When a bilayer of HfSSe (S-Hf-Se from the bottom) on GaSe in AbbA BcA stacking (sites lettered from the bottom, anions in capitals, strained to a common lattice) is calculated with HSE06 on r2SCAN+rVV10 geometries (remark: not checked against measurements), the calculated band gap is 1.5 eV. We ran r2SCAN+rVV10 on rock salt Al0.75Sc0.25N with Si on 8.33% of the cation sites and C on 8.33% of the anion sites (stress-free, one quasi-random Al32Sc12Si4C4N44 cell) (remark: the same calculation in HSE06 missed its lab check) and found that its calculated band gap (counting any defect levels) is 1.9 eV. We ran r2SCAN on GaN in the flat-layer P6_3/mmc-type hexagonal structure (planarity imposed), with Li on 16.7% and Nb on 16.7% of cation sites (fully relaxed, single Ga32Li8Nb8N48 SQS) (remark: the same calculation in HSE06 missed its lab check; a structure has almost no gap, so the k-mesh may be too coarse) and found that its calculated band gap (counting any defect levels) is 0.0 eV. We ran HSE06 on r2SCAN+rVV10 geometries on perovskite CaTiO3:La,Li (1 La_Ca + 1 Li_Ca per 8 f.u.) (cell relaxed to zero stress, most favorable configuration found, in space group Pm) (remark: not checked against measurements) and found that its calculated band gap is 4.1 eV. When a (001) superlattice of rock-salt MgO and BeO (2 and 1 cation planes in turn, stress-free, space group Cm) is calculated with r2SCAN+rVV10 (remark: not checked against measurements; the rock-salt cell is probably only metastable; functionals give different forms of the rock-salt cell), the calculated band gap is 5.2 eV. We ran HSE06 on r2SCAN+rVV10 geometries on antiferroelectric orthorhombic (Pbca) ZrO2 doped with nitrogen at 3.12% of the anion sites and compensated by vacancies at 1.56% of the oxygen sites (lattice-matched to the (001) plane of the polar phase at -2% biaxial strain, in its own lowest-energy orientation, Zr32O61N2 supercell) (remark: not checked against measurements) and found that its calculated band gap (counting any defect levels) is 4.6 eV. When SnSSe(Se-Sn-S)/GaSe in AbbA CaB stacking, SnSSe on top and its atoms listed from the bottom (registry given bottom first, anions in caps, strained to a shared lattice constant a) is calculated with HSE06 on r2SCAN+rVV10 geometries (remark: not checked against measurements), the calculated band gap is 1.3 eV. When Na-substituted SrTiO3 perovskite (2 Na replacing Sr, 1 O vacancy, 8-f.u. cell) (space group P1, fully optimized lattice, most stable atomic arrangement found) is calculated with PBEsol (remark: not checked against measurements; its symmetry isn't settled), the calculated band gap is 1.9 eV.